La3Ru7 [#2] / r2SCAN (remark: the magnetic order is undecided) / net magnetic moment μ: 0.00 μ_B/atom
CoPdZrO6 [#13] / r2SCAN+U / mass density: 5.76 g cm⁻³ / ΔE vs. competing phases: 141 meV atom⁻¹
Ni2SnRuO6 [R3] / r2SCAN+U+rVV10 (remark: the magnetic order is undecided) / highest magnetic moment on any atom: 1.68 Bohr magnetons / magnetization: 0.06 T / energy advantage of parallel spin alignment over the best alternative arrangement: -60 meV per magnetic atom
V2Pd5Cu [Cmmm] / r2SCAN / highest magnetic moment on any atom: 1.76 Bohr magnetons / magnetization: 0.02 T / absolute value of the spin polarization at EF: 2 % / energy advantage of parallel spin alignment over the best alternative arrangement: -92 meV per magnetic atom
CaCoNi2 [#166] / r2SCAN / mass density: 6.15 g cm⁻³ / ΔE vs. competing phases: 68 meV atom⁻¹ / atomization energy per atom: 4.05 eV per atom / total density of states (TDOS) at EF: 0.79 per eV per atom
Na2Ti3Cl8 [R-3m] / r2SCANh / heat of formation: -1.98 eV per atom
V2WO7 [#14] / r2SCAN+U+rVV10 (remark: the magnetic order is undecided) / highest magnetic moment on any atom: 0.77 Bohr magnetons / magnetization: 0.00 T / energy advantage of parallel spin alignment over the best alternative arrangement: -5 meV per magnetic atom
Ca3AsP [#73] / r2SCAN / incompressibility: 40 GPa
CrWN2 [R-3m] / HSE06 / calculated band gap Eg: 0.00 eV
NbMoMn3P5 [#58] / r2SCAN+rVV10 / net magnetic moment μ: 0.00 μ_B/atom
MgSc2WO4N2 [#1], (112) slab / r2SCAN / E_surf: 1.28 J/m²
Sc4B3Bi [#150] / r2SCAN / heat of formation: -0.60 eV per atom